compound  case  theory  remark  ¹¹⁵In nuclear quadrupole coupling constant (C_Q) [MHz]
amorphous InGaZnO4 of low density (4.75 g/cm³)  In atom (bonded to 6 O at 2.05 to 2.33 Å), defect-free, quenched sample 1  LAK on r2SCAN geometries  such values missed their lab check, which had only other elements; a learned potential made the glass  -240